crystal & space group & functional & result \\
\hline
Au$_{2}$BaGe$_{2}$Y & P$\bar{3}$m1 & DFT-r2SCAN & cell volume per atom 24.3 Å³ per atom \\
Br$_{2}$C$_{6}$F$_{4}$ & P2$_{1}$/c & r2SCAN+rVV10 & calculated min. direct gap 3.38 eV \\
AlCu$_{2}$GaIr$_{2}$Ti$_{2}$ & P$\bar{4}$m2 & DFT-r2SCAN & enthalpy of formation -0.64 eV atom⁻¹ \\
Cu$_{4}$Si$_{4}$Zr$_{3}$ & Immm & DFT-r2SCAN & L* (CIELAB colour) 75; CIELAB red-green coordinate a* -1; CIELAB b* 4; chroma C* 4 \\